We ran r2SCAN+rVV10 with HSE06 band edges on a Sn atom occupying a Bi lattice site (Sn_Bi) in Bi1 In1 S2 Te1 (space group P21/m, no. 11) (in the growth that favours it most) (remark: further charges may be stable) and found that its formation energy with Fermi level at valence band top (charge +1) is -0.22 eV, its formation energy with Fermi level at valence band top (charge 0) is 0.48 eV and its formation energy with Fermi level at valence band top (charge -1) is 1.16 eV.
When a neutral Co monovacancy (v_Co) in Heusler Co2VAl (Co-rich) is calculated with r²SCAN, the unrelaxed formation energy is 2.19 eV and the change of net moment is -3 μB.
When a neutral Sr monovacancy (V_Sr) in O10 Si3 Sr1 Y2 (space group P21/m, no. 11) (Sr-rich) is calculated with r²SCAN, the unrelaxed formation energy is 11.81 eV and the change of net moment is 2 μB.
We ran DD-RSH-CAM on an O monovacancy (V_O) in andalusite (Al2SiO5) (site 4g at 0.08 0.14 0) (remark: further charges may be stable) and found that its transition level above valence band (+2/0) is 5.24 eV and its transition level below conduction band (+2/0) is 4.16 eV.